Formula & System & Theory & Remark & Binding energy E$_b$ of the carbon 1s level with respect to the vacuum level of the surface without adsorbates (calibrated to one measured line) [eV] \\
\hline
α-cristobalite SiO$_2$(101) surface with 4.9 single silanol groups per nm² & C atom (in C3H9O2Si; bonded to 3 H and O; one of 2 alike) of the adsorbed product of the step O-H* + SiMe(OMe)3 → O-SiMe(OMe)2* + MeOH, coverage 0.61 per nm² & r²SCAN ΔSCF on r²SCAN+rVV10 geometries & its lab check passed, but had no case like this; the product may have lower forms & 292.42 \\
clean (001)-oriented monoclinic HfO$_2$ surface & C atom (bonded to 3 H and Si; one of 3 alike) of intact adsorbed SiMe3(NMe2), coverage 0.95 per nm² & r²SCAN ΔSCF on r²SCAN+rVV10 geometries & its lab check passed, but had no case like this; the surface is metastable, as it has a lower form; a bond of the surface opens & 289.68 \\